DFT results

## GaN, Sn_Ga–Fe_Ga pair, charge +1, spin 5/2, about Cs symmetry, nucleus: Fe with 4 N at 1.95 to 1.99 Å, part of the defect and with the most spin
hybrid DFT (HSE06) results
remark: transition-metal guests' couplings missed their lab check; the orbital term is left out, and may be large
⁵⁷Fe isotropic HFC constant: -15.2 MHz
anisotropic ⁵⁷Fe hyperfine coupling constant b (A∥ = a + 2b): 0.04 MHz